{"formula": "Sn3InN", "sg": "Pm-3m", "xc": "r2SCAN+rVV10", "DOS near EF (about ±0.2 eV) [states/eV per atom]": 0.452}
{"formula": "LaPdMnGe2", "sg": "I-4m2", "xc": "AM05+SOC", "DOS near EF (about ±0.2 eV) [states/eV per atom]": 0.489, "maximum local spin moment [μ_B]": 3.472, "maximum absolute local orbital moment [μ_B]": 0.013}
{"formula": "Ca2Fe2OS2F2", "sg": "I4/mmm, #139", "xc": "DFT (LDA)", "DOS near EF (about ±0.2 eV) [states/eV per atom]": 0.581, "DOS spin polarization near EF [%]": -44.71, "maximum local spin moment [μ_B]": 2.829}
{"formula": "LaPd4Zn", "sg": "Cmmm, #65", "case": "-4.5% biaxial strain in the (100) plane, other dimensions held", "xc": "DFT (r2SCAN)", "DOS near EF (about ±0.2 eV) [states/eV per atom]": 0.310, "strain energy [meV per atom]": 79.49, "half-trace of the in-plane stress tensor (compression negative) [GPa]": -17.67}
{"formula": "L12 Pt3In", "case": "+2.4% uniaxial strain along [001]", "xc": "r2SCAN+SOC", "DOS near EF (about ±0.2 eV) [states/eV per atom]": 0.698, "average electron speed at the Fermi level [10⁵ m/s]": 3.536, "strain energy [meV per atom]": 4.489, "stress along the uniaxial loading direction (positive for tension) [GPa]": 3.673}
{"formula": "YCoAl5", "sg": "P4/mmm, #123", "case": "+2% uniaxial strain along [100]", "xc": "DFT-PBEsol", "DOS near EF (about ±0.2 eV) [states/eV per atom]": 0.278, "strain energy [meV per atom]": 3.999, "stress along the uniaxial loading direction (positive for tension) [GPa]": 3.763}
{"formula": "1T-NbTe2", "sg": "P-3m1", "case": "+2.25% uniaxial strain along [11-20]", "xc": "rVV10", "DOS near EF (about ±0.2 eV) [states/eV per atom]": 0.734, "average electron speed at the Fermi level [10⁵ m/s]": 3.965, "strain energy [meV per atom]": 3.368, "stress along the uniaxial loading direction (positive for tension) [GPa]": 1.732}
{"formula": "VCu", "sg": "Pm-3m, #221", "case": "on the lattice of VRu", "xc": "hybrid DFT (HSE06)", "DOS near EF (about ±0.2 eV) [states/eV per atom]": 0.395, "average electron speed at the Fermi level [10⁵ m/s]": 2.298}
{"formula": "NbW3Ru2C3", "sg": "P3m1, #156", "xc": "hybrid DFT (HSE06)", "DOS near EF (about ±0.2 eV) [states/eV per atom]": 0.460}
{"formula": "Au3Ge", "sg": "Pm-3m", "xc": "rev-vdW-DF2", "DOS near EF (about ±0.2 eV) [states/eV per atom]": 0.299}
{"formula": "Sc3RhGa2", "sg": "P4/mmm, #123", "xc": "DFT-PBEsol", "DOS near EF (about ±0.2 eV) [states/eV per atom]": 0.472, "direction-averaged ωp [eV]": 3.757, "basal-plane Drude plasma energy ħω_p [eV]": 3.947, "ħω_p,c [eV]": 3.345, "orientation-averaged ρλ product [10⁻¹⁶ Ω m²]": 16.43, "basal-plane ρλ [10⁻¹⁶ Ω m²]": 14.71}
{"formula": "ZrRuAl", "sg": "Cmcm, #63", "xc": "r2SCAN+SOC", "DOS near EF (about ±0.2 eV) [states/eV per atom]": 0.536}